Simulation summary

compound	symmetry	functional	bulk elastic modulus [GPa]
rhombohedral Sr₃Sn₂GeF₁₈	R32, rhombohedral	SevenNet-l3i5+D3(BJ) (machine-learned potential)	29
Nb2MoGe6	C222	PET-OMat-S (machine-learned potential)	144
trigonal In₃Al₃NP₅	P3m1, trigonal	PET-OMat-S (machine-learned potential)	76
tetragonal Au₂In₂BiSb	P4̄m2, tetragonal	DFT (LDA)	82
tetragonal HfNb₂Si₂	P4/mbm, tetragonal	DFT-PBEsol	190
MgZn2SSe2	Cm	DFT-HSE06	61
orthorhombic Y₃AsSb₂	Fmmm, orthorhombic	CHGNet 0.3.0 (machine-learned potential)	53
tetragonal CaAl₂Te₄	I422, tetragonal	DFT-PBEsol	31
monoclinic BaSr₂Zn₃O₆	C2, monoclinic	rigid-ion Morse (force field)	79
monoclinic Mg₂Ge₂PSb₂As	C2, monoclinic	DFT-r2SCAN	53
orthorhombic La₃Ni₃Ge₂	Cmcm, orthorhombic	MACE-MPA-0 (machine-learned potential)	59
AgAl4InSe8	P-42m	DFT-r2SCAN	38